Simulation summary

When Ti2TaCr [P4/mmm] is calculated with PBEsol, the ΔHf is 0.08 eV atom⁻¹.
When trigonal Mo2IrO6 [P-3m1] (at 10 GPa) is calculated with r2SCAN (remark: not the ground state), the magnetic moment per atom is 0.43 μ_B/atom.
When Ir7Pd2 [P-62m] is calculated with PET-OMat-S (machine-learned potential), the K0 is 286 GPa.
When LaLuO3 [P3m1] is calculated with PBEsol, the harmonic mean of the directional hole effective masses is 1.148 m_0.
When trigonal ordered Ba1.5Ca0.5RhO4 [P-3m1] is calculated with PBEsol+DMFT, the calculated band gap is 0.45 eV.
When hexagonal W2Ir3Co3 [P-6m2] (-0.75% biaxial strain in the (11-20) plane) is calculated with PBEsol, the near-Fermi-level density of states (DOS, window half-width ≈ 0.2 eV) is 0.687 states/eV per atom, the spin polarisation near the Fermi level is 7.54 %, the largest atomic spin magnetic moment is 0.506 μB, the strain energy Es is 3.144 meV per atom and the direction-averaged in-plane stress σip (positive for tension) is -5.049 GPa.
When tetragonal ordered In0.6Ga0.4P0.8As0.2 [I-4m2] is calculated with PET-OMat-S (machine-learned potential), the average volume per atom is 24.7 Å3/atom.
When rhombohedral CrTi5MoN7 [R3m] is calculated with r2SCAN, the ΔHf is -1.53 eV atom⁻¹.
We ran HSE06 on monoclinic ordered Ge0.5Si2.5C [Pm] and found that its calculated band gap is 0.00 eV.
We ran r2SCAN+rVV10 on C22H24S2 [P-1] (at 2 GPa) (remark: doubtful: the result may owe much to the strain of another method's geometry) and found that its harmonic mean of the directional hole effective masses is 2.263 m_0.
We ran LDA on CrAg5 [Cmmm] and found that its magnetic moment per atom is 0.72 μ_B/atom.
When C8H8N4O2 [P21/c] (at 2 GPa) is calculated with rVV10, the calculated direct band gap is 4.146 eV.
We ran mBJ on monoclinic ordered Sr0.5Ca0.5Sb2O4 [Cm] and found that its median optical transition energy is 7.645 eV.
When rhombohedral KLiTlAs [R3m] (on the lattice of KLiTlSb) is calculated with CAM-B3LYP (remark: doubtful: it relaxed to a cell whose proportions differ from the given one's by over 8%), the calculated band gap is 2.59 eV.
We ran PBEsol on N-Nb2O5 (+3% biaxial strain in the (100) plane, other dimensions held) and found that its strain energy Es is 28.09 meV per atom and its direction-averaged in-plane stress σip (positive for tension) is 9.917 GPa.
We ran mBEEF on orthorhombic Sr2Cu2O5 [Pbam] and found that its calculated band gap is 0.00 eV.
We ran HSE06 on Al2PAs [R3m] and found that its calculated band gap is 2.06 eV.
When hexagonal Pd3Al [P6_3/mmc] is calculated with MACE-MPA-0 (machine-learned potential), the c44 is 9.30 GPa and the Poisson's ratio (Voigt–Reuss–Hill average) is 0.423.
When MgPb2ZnS4 [I-4] is calculated with HSE06, the calculated band gap is 1.75 eV.
We ran r2SCAN on VCrFe4Pt18 [I4/mmm] (-2.4% biaxial strain in the (001) plane) (remark: not the ground state) and found that its average volume per atom is 14.4 Å3/atom.
When tetragonal Ba2SeH2 [I4/mmm] (+1.6% uniaxial strain along [100], other dimensions held) is calculated with PBEsol, the electron band mass is 0.45 m_0.
We ran PBEsol on Ru3Pt2Ag [Cm] (-1% biaxial strain in the (001) plane) and found that its average volume per atom is 14.2 Å3/atom.
We ran HSE12 on monoclinic C9H3I2NO2S [C2/c] and found that its calculated direct band gap is 3.895 eV and its harmonic mean of the directional hole effective masses is 3.195 m_0.
We ran HSE06 on orthorhombic ZrSiGe2 [Pmm2] and found that its ΔHf is 0.37 eV atom⁻¹.